DFT results

crystal  space group  system  method  remark  result
W3MoSe2Te6  P3m1  -1.2% uniaxial deformation along [1-100]  rVV10  -  average volume per atom 25.0 A^3/atom
Sc2Ni2Pb  Immm  -  PBEsol  -  average volume per atom 17.2 A^3/atom
Cr2O  P-3m1  -  PBEsol  not the ground state; doubtful  lowest q = 0 optical phonon frequency ν_opt (minus sign if imaginary) -55.66 cm-1
Sn2PtS3Se3  Cm  +2% (001) biaxial strain  r2SCAN+rVV10  -  longest Sn–X distance (X = first-shell neighbor) 2.708 Å; εzz (z normal to the (001) plane) -2.603 %
SrInAs  P3m1  -  PBEsol  -  enthalpy of formation -0.69 eV atom⁻¹
MgZn4S5  R3m  -  PBEsol  -  average volume per atom 19.8 A^3/atom
MoFe2AlN  P4/mmm  -  r2SCAN  -  enthalpy of formation -0.23 eV atom⁻¹
BaAuGaGe2  I-4m2  -  optPBE-vdW  -  density of states within about 0.2 eV of the Fermi energy 0.287 states/eV per atom
Li2GaAlO4  I-4  -  LDA  -  calculated Eg^dir 4.300 eV
RbCaSbCl6  P312  -  HISS+SOC  -  bulk modulus B 13 GPa
Ba4H4ICl3  I4mm  -  SCAN+rVV10  -  direction-averaged hole mass mh (harmonic mean) 1.077 mₑ
Ge2P2Te5  P-3m1  -  r2SCAN+rVV10  -  average volume per atom 26.2 A^3/atom